Calculated properties

compound; symmetry; theory; remark; formation enthalpy [eV/atom]
Hg3Se2Te; Cc; r²SCAN+D4+SOC; doubtful: it includes the strain energy of another functional's geometry; -0.24
Zr2S3; C2/m; HSE06 hybrid DFT; doubtful: it includes the strain energy of another functional's geometry; -1.81